* RbMg2AsI2 (space group P-4m2, No. 115): r2SCAN+rVV10 shear modulus 11 GPa, Young's modulus 29 GPa
* GaAl5O9 (space group Cc, No. 9): HSE06 hybrid DFT calculated least direct gap 7.21 eV, calculated band gap with spin-orbit coupling 7.16 eV
* Ca2Pd5O12 (space group P-1, No. 2): r2SCAN meta-GGA density 5.36 g/cm³, energy above competing phases 29 meV/atom, cohesive energy 4.19 eV/atom
* CdBe31Te32 (space group P-43m, No. 215): HSE06 hybrid DFT volume 23 Å³ per atom